First-principles data

compound  symmetry  case  method  remark  result
La4AgAl  P4/mmm  (101) surface plane, 10.9-Å-thick slab  r2SCAN-L  -  density of states within about 0.2 eV of the Fermi level 1.254 states/eV per atom
Pd7In3  C2/m  (110) surface plane, 7.8-Å-thick slab  GGA-PBEsol  -  density of states within about 0.2 eV of the Fermi level 0.439 states/eV per atom
Zr2Pd3NiAl2  P3m1  (11-20) surface plane, 8.4-Å-thick slab  HSE  -  density of states within about 0.2 eV of the Fermi level 0.449 states/eV per atom
KRhF6  R-3  (11-20) surface plane, 7.5-Å-thick slab  GGA-PBEsol  -  density of states within about 0.2 eV of the Fermi level 0.927 states/eV per atom; spin polarisation near the Fermi level -100 %; largest spin moment on one atom 1.025 μB
Sc4RhInGa2  R-3m  (11-20) surface plane, 9.5-Å-thick slab  r2SCAN+rVV10+SOC  -  density of states within about 0.2 eV of the Fermi level 0.680 states/eV per atom
HfPt2  I4/mmm  (101) surface plane, 12.7-Å-thick slab  mBEEF  -  density of states within about 0.2 eV of the Fermi level 0.452 states/eV per atom
NbPd  C2/m  (100) surface plane, 4.5-Å-thick slab  MS1  doubtful  density of states within about 0.2 eV of the Fermi level 0.781 states/eV per atom
Pd5Sn  C2/m  -  GGA-PBEsol  -  density of states within about 0.2 eV of the Fermi level 0.730 states/eV per atom; shear modulus (Hill average) 48.88 GPa; Young's modulus (Hill average) 135.0 GPa; Poisson's ratio (Hill average) 0.381; longitudinal speed of sound in a polycrystal 4.639 km/s; transverse speed of sound in a polycrystal 2.036 km/s
Zr2VN2  C2/m  -  r2SCAN+rVV10  -  density of states within about 0.2 eV of the Fermi level 0.390 states/eV per atom
RhNiCu4  P4/mmm  -  mBEEF  -  density of states within about 0.2 eV of the Fermi level 0.781 states/eV per atom
TiV2Mo  -  (110) film, about 9 Å thick  r²SCAN  -  density of states within about 0.2 eV of the Fermi level 1.563 states/eV per atom
Hf2MoZn2  Cmmm  -  rev-vdW-DF2  -  density of states within about 0.2 eV of the Fermi level 0.822 states/eV per atom
YAuAgIn  -  (110)-oriented film, approximately 10 Å thick, with Pd on the outermost Ag sites  HSE  -  density of states within about 0.2 eV of the Fermi level 0.407 states/eV per atom
Ni4Zn  I4/m  -  HSE  -  density of states within about 0.2 eV of the Fermi level 0.399 states/eV per atom; spin polarisation near the Fermi level -44.96 %; largest spin moment on one atom 0.739 μB
TbCuGe  P6_3mc  -  HSE  -  density of states within about 0.2 eV of the Fermi level 0.104 states/eV per atom; spin polarisation near the Fermi level 54.22 %; largest spin moment on one atom 5.941 μB
AgCu5  Amm2  -  BEEF-vdW  -  density of states within about 0.2 eV of the Fermi level 0.307 states/eV per atom
MgMnAu2  P4/mmm  (110) surface, 4.5 Å film  PBEsol+SOC  doubtful  density of states within about 0.2 eV of the Fermi level 0.489 states/eV per atom
Pd3ZnIn2  P4/mmm  -  mTASK  -  density of states within about 0.2 eV of the Fermi level 0.308 states/eV per atom
Ti2Co6B  Fm-3m  -  r²SCAN  doubtful  density of states within about 0.2 eV of the Fermi level 0.255 states/eV per atom; spin polarisation near the Fermi level -81.76 %; largest spin moment on one atom 0.795 μB
VNi2Al  Fm-3m  (110) surface plane, 10.1-Å-thick slab  HSE  -  density of states within about 0.2 eV of the Fermi level 0.429 states/eV per atom
YAu  -  (100)-oriented film, thickness ≈ 11 Å  BEEF-vdW  -  density of states within about 0.2 eV of the Fermi level 0.776 states/eV per atom
Co2PtNiCu4  P3m1  (11-20) surface plane, 3.8-Å-thick slab  HSE  -  density of states within about 0.2 eV of the Fermi level 0.198 states/eV per atom; spin polarisation near the Fermi level 3.73 %; largest spin moment on one atom 2.201 μB
Nb8Pd  -  (001)-oriented film, ~14 Å thick ({110} of the parent cubic lattice), outermost Nb replaced by Ta  GGA-PBEsol  -  density of states within about 0.2 eV of the Fermi level 1.058 states/eV per atom
MnCo2Al  Fm-3m  -  r²SCAN  -  density of states within about 0.2 eV of the Fermi level 0.575 states/eV per atom; mean Fermi velocity 1.817 10⁵ m/s; spin polarisation near the Fermi level 29.96 %; largest spin moment on one atom 2.918 μB